| Compound | Case | Functional | Remark | Result |
|---|---|---|---|---|
| amorphous In-Zn oxide (In:Zn = 1:1) | O atom (neighbours Zn at 2.02 Å (which has 5 O), Zn at 2.05 Å (5 O), In at 2.23 Å (5 O), In at 2.31 Å (6 O); 2.51 Å from the defect) at an O vacancy with one H 2.0 Å away (charge -1; as H on metal; the missing O was bonded to 3 In and 1 Zn; the metals nearest to the vacant site are Zn at 1.5 Å, In at 2.0 Å, In at 2.3 Å, In at 2.8 Å and In at 3.0 Å) | LAK ΔSCF on r²SCAN geometries | not checked against measurements; a learned potential made the glass; it may ionize in a larger cell; metals trap two of the electrons, and in HSE06 such forms are almost never as stable as charge +1; without the cell's charged background, about 0.2 eV higher per unit of positive charge | O 1s core-level binding energy shift relative to the O average in the defect-free film -1.11 eV |
| Si$_4$O$_5$N$_2$-on-silicon system with (001) substrate orientation | O atom (bonded to 2 Si at 1.62 to 1.68 Å with an angle of 129°; 2.1 Å from the defect's centre; 5.3 Å into the amorphous Si4O5N2 from the other interface) at a Si dangling bond (backed by two N and one O) with added Cl (charge 0; 4.2 Å into the amorphous Si4O5N2 from the interface) in a stack | HSE06 ΔSCF | atoms' shifts narrowly missed their lab check; one small model of the interface | ΔE$_B$(O 1s) referenced to the average line position inside the a-Si$_4$O$_5$N$_2$ layer without the defect 0.52 eV |
| SiO2 on Si(110) | O atom (bonded to 2 Si at 1.61 to 1.62 Å with an angle of 141°; 2.0 Å from the defect's centre; 1.8 Å into the amorphous SiO2 from the interface) at a Si dangling bond (backed by two O and one Si) with added F (charge 0; 1.7 Å into the amorphous SiO2 from the interface) in a stack | HSE06 ΔSCF | atoms' shifts narrowly missed their lab check; one small model of the interface | O 1s BE shift vs. the same atom without the defect 0.21 eV |
| TaN(100) (cubic, clean, distorted) | O atom (bonded to C, and to Ta of the surface; one of 2 alike) of intact adsorbed CO2, areal coverage of 0.65 per square nanometer | PBEsol ΔSCF on r²SCAN+rVV10 geometries | not checked against measurements; the thin slab distorts; the surface is metastable, as it has a lower form; the slab is probably too thin, so it may be 0.4 eV off; a bond of the surface opens | ΔBE(O 1s) vs. O bonded to C in CO$_2$(g) (adsorbate-free surface work function Φ added) -6.69 eV |